DFT results

Calculations on the (10-10) surface of Zr2Ni4ZnAl (space group P-3m1) (10.5 Å film) with DFT (LDA) yield a near-Fermi-level density of states (DOS, window half-width ≈ 0.2 eV) of 0.649 states/eV per atom.